Within r²SCAN, Y2Ni2Ga in Immm (-1.5% biaxial strain in the (001) plane) is found to have a longest distance from Ni to its first shell of neighbours of 2.924 Å and a strain normal to the (001) plane of 1.875 %.
Ni$_{3}$Rh$_{2}$ in #71 (under biaxial strain of -1% in the (100) plane) was studied in r²SCAN, where its longest distance from Ni to its first shell of neighbours equals 2.627 Å and its strain normal to the (100) plane equals 0.773 %.
Nb6Pt3CuNi2 in C2/m (at 10 GPa) was studied in r²SCAN, where its longest distance from Ni to its first shell of neighbours equals 2.769 Å and its change in volume equals -4.085 %.
Within GGA-PBEsol, La$_{2}$NiZn in #38 (under 3 GPa) is found to have a longest distance from Ni to its first shell of neighbours of 3.072 Å and a change in volume of -6.258 %.
Within r²SCAN, Cu$_{2}$NiSn$_{4}$ in #12 (+1% axial strain in the [001] direction) is found to have a longest distance from Ni to its first shell of neighbours of 2.817 Å and a mean transverse strain of -0.339 %.
Within r²SCAN, Co$_{3}$NiV$_{2}$ in #65 (under 10 GPa) is found to have a longest distance from Ni to its first shell of neighbours of 2.453 Å and a change in volume of -3.546 %.
Within r²SCAN, AgCoIrNi in #25 (+0.5% axial strain in the [010] direction) is found to have a longest distance from Ni to its first shell of neighbours of 3.038 Å and a mean transverse strain of -0.171 %.
Within r²SCAN, Ni$_{2}$W in #71 (under biaxial strain of -2% in the (001) plane) is found to have a longest distance from Ni to its first shell of neighbours of 2.648 Å and a strain normal to the (001) plane of 1.615 %.
Within r²SCAN, CoNiRuW in #47 (under biaxial strain of +2% in the (001) plane) is found to have a longest distance from Ni to its first shell of neighbours of 2.639 Å and a strain normal to the (001) plane of -1.958 %.
B33 NiTi in Cmcm (-1.5% biaxial strain in the (001) plane) was studied in r²SCAN, where its longest distance from Ni to its first shell of neighbours equals 2.854 Å and its strain normal to the (001) plane equals 1.662 %.
Within r²SCAN, Nb5Ni in Cmmm (at 10 GPa) is found to have a longest distance from Ni to its first shell of neighbours of 3.249 Å and a change in volume of -4.880 %.
Within r²SCAN, TiTaNi2Al4 in Pmm2 (-2% uniaxial strain along [001]) is found to have a longest distance from Ni to its first shell of neighbours of 2.929 Å and a mean transverse strain of 0.638 %.